Simulation summary

formula & symmetry & system & method & remark & result \\
\hline
Zr4N & - & thin (110)-oriented layer, about 11 Å thick & DFT (r2SCAN) & - & D(E) averaged from about 0.2 eV below to about 0.2 eV above E_F 0.902 states/eV per atom \\
CrPd2Au6 & C2/m & (010) surface, 6.0 Å film & DFT (r2SCAN) & not the ground state & D(E) averaged from about 0.2 eV below to about 0.2 eV above E_F 0.381 states/eV per atom; maximum spin magnetic moment on a single atom 4.079 Bohr magnetons \\
IrO2 & P42/mnm & (101) surface, 5.2 Å film & EV93 & - & D(E) averaged from about 0.2 eV below to about 0.2 eV above E_F 0.594 states/eV per atom \\
trigonal AgBa2 & P-3m1 & (10-10) facet, 4.1 Å film & DFT (r2SCAN) & - & D(E) averaged from about 0.2 eV below to about 0.2 eV above E_F 1.856 states/eV per atom \\
monoclinic AlV8Ge2 & C2/m & (0 0 1) facet, 11.2 Å film & DFT (r2SCAN) & doubtful: the cells may be in different spin or electronic states, so their differences needn't come from the stated change & D(E) averaged from about 0.2 eV below to about 0.2 eV above E_F 0.635 states/eV per atom \\
BiSn2Sr2 & - & thin (110)-oriented layer, about 9 Å thick (on the ordered crystal's own axes), with In for the outermost Sn & DFT (PBEsol) & - & D(E) averaged from about 0.2 eV below to about 0.2 eV above E_F 0.594 states/eV per atom \\
tetragonal Pd7ZrAs2 & I4/mmm & (1 0 0) facet, 8.1 Å film & r2SCAN+D3(BJ)-ATM & - & D(E) averaged from about 0.2 eV below to about 0.2 eV above E_F 0.455 states/eV per atom \\
tetragonal AlZn3Zr4 & P4/mmm & (1 1 0) facet, 8.6 Å film & DFT (r2SCAN) & - & D(E) averaged from about 0.2 eV below to about 0.2 eV above E_F 0.886 states/eV per atom \\
tetragonal AgNiZr4 & P4/mcc & (1 0 1) facet, 4.1 Å film & WC & - & D(E) averaged from about 0.2 eV below to about 0.2 eV above E_F 1.390 states/eV per atom \\
orthorhombic SnPd5 & Cmme & (1 1 0) facet, 9.1 Å film & BEEF-vdW & - & D(E) averaged from about 0.2 eV below to about 0.2 eV above E_F 0.768 states/eV per atom \\
WRu3Al2 & P4/mmm & (101) surface, 11.4 Å film & hybrid DFT (HSE06) & - & D(E) averaged from about 0.2 eV below to about 0.2 eV above E_F 0.389 states/eV per atom \\
orthorhombic Ni2Sc3Mg2 & Cmmm & (1 1 0) facet, 3.6 Å film & hybrid DFT (HSE06) & - & D(E) averaged from about 0.2 eV below to about 0.2 eV above E_F 0.597 states/eV per atom; spin polarisation in the vicinity of the Fermi level 3.75 %; maximum spin magnetic moment on a single atom 0.960 Bohr magnetons \\
TiCu2Al4 & R3m & (11-20) surface, 5.6 Å film & DFT (r2SCAN) & - & D(E) averaged from about 0.2 eV below to about 0.2 eV above E_F 0.476 states/eV per atom \\
tetragonal AgBa2O4 & I4/mmm & (0 0 1) facet, 6.4 Å film & DFT (PBEsol) & doubtful: the average over energy may be far from the value at the Fermi level itself, and can even change the other way & D(E) averaged from about 0.2 eV below to about 0.2 eV above E_F 0.559 states/eV per atom \\
hexagonal InCu & P6/mmm & (10-10) facet, 6.1 Å film & WC & doubtful & D(E) averaged from about 0.2 eV below to about 0.2 eV above E_F 0.439 states/eV per atom \\
tetragonal ordered CoIn0.2Al0.8 & P4/mmm & (1 1 0) facet, 6.0 Å film & BEEF-vdW & - & D(E) averaged from about 0.2 eV below to about 0.2 eV above E_F 0.914 states/eV per atom \\
orthorhombic Bi2SnAu & Pmmn & (1 0 0) facet, 7.8 Å film & PBEsol+D3(BJ) & doubtful & D(E) averaged from about 0.2 eV below to about 0.2 eV above E_F 0.588 states/eV per atom \\
CrPdAs & Pnma & (010) surface, 5.7 Å film & DFT (PBEsol) & - & D(E) averaged from about 0.2 eV below to about 0.2 eV above E_F 0.555 states/eV per atom; spin polarisation in the vicinity of the Fermi level 32.35 %; maximum spin magnetic moment on a single atom 3.184 Bohr magnetons \\
monoclinic Sb5Se5S2 & C2/m & (1 0 0) facet, 6.6 Å film & HSEsol & doubtful & D(E) averaged from about 0.2 eV below to about 0.2 eV above E_F 0.225 states/eV per atom \\
α-Pt3Nb & - & - & DFT (r2SCAN) & - & D(E) averaged from about 0.2 eV below to about 0.2 eV above E_F 0.555 states/eV per atom \\
orthorhombic Sn2RhLa & Cmcm & (0 0 1) facet, 9.2 Å film & HSE12 & - & D(E) averaged from about 0.2 eV below to about 0.2 eV above E_F 0.432 states/eV per atom \\
tetragonal GaCoTi2 & P4/mmm & - & DFT (PBEsol) & - & D(E) averaged from about 0.2 eV below to about 0.2 eV above E_F 1.150 states/eV per atom; mean carrier speed at the Fermi energy 1.971 10⁵ m/s; Hill shear modulus 52.40 GPa; Hill-averaged Young's modulus 140.9 GPa; c11 230.5 GPa; c12 103.0 GPa \\
monoclinic NbTa10 & C2/m & (0 0 1) facet, 21.3 Å film & HSE12s & - & D(E) averaged from about 0.2 eV below to about 0.2 eV above E_F 1.042 states/eV per atom \\
Zn2Pt3V & - & thin (110)-oriented layer, about 8 Å thick ({110} on the underlying tetragonal axes), with Pd for the outermost Pt & HSEsol & - & D(E) averaged from about 0.2 eV below to about 0.2 eV above E_F 0.343 states/eV per atom \\